Calculated properties

compound, symmetry, theory, enthalpy of formation [eV atom⁻¹]
CuAlS2, #26, r2SCAN meta-GGA, -0.96
KV3Si6O17, Cm, r2SCAN+U+rVV10, -2.88
V2MoO5, #2, r2SCAN+U, -2.33
NiV2O5, C2/c, r2SCAN+U, -2.13
Ca5As3, #193, r2SCAN+rVV10, -1.33
Y7B3, #166, r2SCAN meta-GGA, 0.00
Ba3MoTcO7, #63, r2SCAN meta-GGA, -2.60
Ca4O3, Pmmn, r2SCAN meta-GGA, -2.71
Pb3S, #12, r2SCAN+rVV10, -0.30
CaIn2TiO6, #136, r2SCAN meta-GGA, -2.40
Mo4C, #14, r2SCAN meta-GGA, -0.03
PbSnI3, #164, r2SCAN+rVV10, -0.53